Q: What does optB86b-vdW give for the ordered Cs0.2K0.8 (010) surface (space group C2/m, monoclinic) (14.7 Å film) (remark: doubtful)?
A: The density of states at the Fermi energy is 0.794 states/eV per atom.

Q: What does MEAM (force field) give for Ni2Cu3 (space group C2/m)?
A: The lowest q = 0 optical phonon frequency ν_opt (minus sign if imaginary) is 178.3 1/cm.

Task: estimate the DFT (PBE) result for a (110) slab of InSb (indium monoantimonide) (9.4 Å film).
Answer: mean distance to the closest neighbouring atom 2.858 Å, slab thickness between the outermost nuclei 7.660 Å and minimum interatomic distance 2.846 Å

Q: What does revPBE give for the indium gallium aluminum phosphide InGaAlP3 (space group P3m1, trigonal)?
A: The directional harmonic mean hole mass ⟨1/mh*⟩⁻¹ is 0.245 m_0.

Q: What does DFT (PBEsol) give for P substituting for C in ZrNbCN (space group P4/mmm) (under +3.6% of biaxial strain in the (001) plane (on the ordered crystal's own axes), 1 in 8)?
A: The substitutional energy is 0.30 eV.

Q: What does hybrid DFT (HSE06) give for a neutral Si vacancy (next to 1 Sc and 3 Te) in ScSi2NbTe8 (space group Cm) (36-atom cell)?
A: The calculated E_gap (HOMO-LUMO) is 0.000 eV, the total magnetization of the cell is 0.000 μ_B and the maximum atom-resolved spin moment is 0.000 μ_B.

Q: What does hybrid DFT (HSE06) give for a freestanding sheet of SnSSe (space group C2/m, monoclinic) (2 layers)?
A: The calculated smallest valence-to-conduction band gap at the same k-point is 1.565 eV.

Q: What does MEAM (force field) give for the intermetallic CoAl7 (110) surface (space group P2/m, monoclinic) (12.1 Å film)?
A: The surface formation energy is 0.81 J m⁻².

Task: estimate the revPBE result for a (11-20) slab of zirconium molybdenum nitride ZrMoN2 (space group P-6m2, hexagonal) (5.5 Å film).
Answer: work function φ 2.81 eV

Task: estimate the DFT (LDA) result for a N-for-O substitution (N_O) (next to 4 Sn) in ordered Sn0.5Ge0.5O (space group P4/nmm, tetragonal) (1 in 16) (remark: doubtful: it includes the strain energy of another functional's geometry).
Answer: substitutional energy 3.79 eV

Task: estimate the DFT (PBEsol) result for SnSi5GeC5 (space group Cm, monoclinic).
Answer: SnSi5Ge6–SnSi5C6 mixing energy (Cm endmembers as reference) 225.7 meV per atom

Q: What does DFT (PBE) give for intermetallic AuCu3Sn4 (space group C2/m, monoclinic)?
A: The unit cell dimension a is 12.75 Å, the length of lattice vector b is 4.268 Å, the cell parameter along the c axis is 7.364 Å, the crystallographic density Dx is 8.747 g/cc, the mean distance to the closest neighbouring atom is 2.639 Å and the conventional-cell β is 125.2 °.

Task: estimate the DFT (PBE) result for a Fe-for-Zn substitution (Fe_Zn) (site 2 of 2) in magnesium cadmium zinc oxide Mg3CdZn2O6 (space group P3m1, trigonal) (1 in 6) (remark: doubtful).
Answer: substitutional energy 1.25 eV

Task: estimate the DFT (PBEsol) result for MgAg2La (space group Fm-3m).
Answer: N(E) within ~0.4 eV of EF 0.702 states/eV per atom and maximum phonon frequency at Γ (simulation cell) 179.9 1/cm

Q: What does PBE+D3(BJ) give for SnVS2Se2 (space group Pm, monoclinic)?
A: The mean atomic volume is 21.3 A^3/atom.

When bulk AlN (hexagonal) is measured, the band gap is 6.2 eV (300 K, direct).
Q: What does PBE+D3 give for the layered hexagonal aluminium nitride (10-10) surface (space group P63/mmc, hexagonal) (8.6 Å film)?
A: The calculated E_gap is 1.75 eV.

Task: estimate the vdW-DF-C09 result for a Fe-for-Co substitution (Fe_Co) (next to 6 Co, 6 Ge and 1 Si) in ordered CoSi0.25Ge0.75 (space group R3, rhombohedral) (under -1% of biaxial strain in the (0001) plane ({111} on the underlying cubic axes), 12.5% Fe).
Answer: total magnetization of the cell 1.002 μ_B and maximum atom-resolved spin moment 0.582 μ_B

Task: estimate the DFT (r2SCAN) result for the Na3As-type trirubidium arsenide (0001) surface (space group P63/mmc, hexagonal) (16.3 Å film).
Answer: CBM depth below vacuum 1.66 eV

Task: estimate the DFT (PBE) result for the (001) surface of rock-salt HfN (space group Fm-3m) (11.3 Å film).
Answer: mean distance to the closest neighbouring atom 2.226 Å, slab thickness between the outermost nuclei 9.236 Å and minimum interatomic distance 2.162 Å

Q: What does DFT (PBEsol) give for the ordered Cd0.5Mg0.5S (11-20) surface (space group P3m1, trigonal) (6.1 Å film)?
A: The surface formation energy is 0.52 J m⁻².

In the lab, Ni2B (I4/mcm) shows a = 4.993, c = 4.249 Å (CuAl2 type).
Q: What does DFT (PBE) give for Ni2B (dinickel boride) (space group I4/mcm, tetragonal)?
A: The unit cell dimension a is 4.974 Å and the cell parameter along the c axis is 4.267 Å.

Q: What does DFT (PBEsol) give for the (010) surface of Ga3AlAs3Sb (space group Cm) (10.2 Å film)?
A: The CBM depth below vacuum is 4.34 eV.

Task: estimate the DFT (r2SCAN) result for a Pb-for-Bi substitution (Pb_Bi) in CuAu-type BiLi (1 in 16).
Answer: N(E) within ~0.4 eV of EF 0.326 states/eV per atom

Q: What does DFT (PBEsol) give for a (10-10) slab of yttrium aluminum nitride YAl2N3 (space group P-3m1, trigonal) (10.8 Å film)?
A: The work function φ is 3.88 eV.